Calculated properties

gaseous IrS, name: iridium monosulfide by binary-encounter-Bethe (BEB) theory on G0W0 levels//ωB97X-D3(BJ) (remark: not checked against measurements) → peak total electron-impact ionization cross section 11.1 Å², electron energy at the peak of the ionization cross section 64 eV
gaseous InF3(NCMe), name: (acetonitrile)trifluoroindium by binary-encounter-Bethe (BEB) theory on Hartree-Fock orbitals with an ωB97M-V threshold (remark: this method missed its lab check; its ionization threshold is unsure) → peak total electron-impact ionization cross section 11.8 Å²
gaseous ZnH(OEt), name: ethoxohydridozinc by binary-encounter-Bethe (BEB) theory on G0W0 levels//ωB97X-D3(BJ) (remark: this method missed its lab check) → peak total electron-impact ionization cross section 10.9 Å²
gaseous Zr(MeCp)2Me(OMe), name: methoxo(methyl)bis(methylcyclopentadienyl)zirconium by binary-encounter-Bethe (BEB) theory on G0W0 levels//ωB97X-D3(BJ) (remark: not checked against measurements) → peak total electron-impact ionization cross section 44.2 Å², electron energy at the peak of the ionization cross section 72 eV
gaseous Si(O)MeCl, name: chloro(methyl)oxosilicon by binary-encounter-Bethe (BEB) theory on G0W0 levels//ωB97X-D3(BJ) (remark: this method missed its lab check) → peak total electron-impact ionization cross section 10.7 Å²
gaseous CO2, name: carbon dioxide by binary-encounter-Bethe (BEB) theory on G0W0 levels//ωB97X-D3(BJ) (remark: this method missed its lab check) → peak total electron-impact ionization cross section 4.11 Å²
gaseous [LiH]2, name: lithium hydride dimer by binary-encounter-Bethe (BEB) theory on Hartree-Fock orbitals with an ωB97M-V threshold (remark: this method missed its lab check) → peak total electron-impact ionization cross section 5.62 Å²
gaseous Mo(C6H6), name: (benzene)molybdenum by binary-encounter-Bethe (BEB) theory on G0W0 levels//ωB97X-D3(BJ) (remark: not checked against measurements) → peak total electron-impact ionization cross section 24.8 Å², electron energy at the peak of the ionization cross section 64 eV
gaseous AsCl2Br, name: bromodichloroarsine by binary-encounter-Bethe (BEB) theory on G0W0 levels//ωB97X-D3(BJ) (remark: this method missed its lab check) → peak total electron-impact ionization cross section 14.8 Å²
gaseous InMe2(hfac), name: (hexafluoroacetylacetonato)dimethylindium by binary-encounter-Bethe (BEB) theory on G0W0 levels//ωB97X-D3(BJ) (remark: this method missed its lab check) → peak total electron-impact ionization cross section 28.4 Å²
gaseous GeH2(NH2)2, name: diaminogermane by binary-encounter-Bethe (BEB) theory on G0W0 levels//ωB97X-D3(BJ) (remark: this method missed its lab check) → peak total electron-impact ionization cross section 9.91 Å²
gaseous ZnEt(OEt), name: ethoxo(ethyl)zinc by binary-encounter-Bethe (BEB) theory on G0W0 levels//ωB97X-D3(BJ) (remark: this method missed its lab check) → peak total electron-impact ionization cross section 16.6 Å²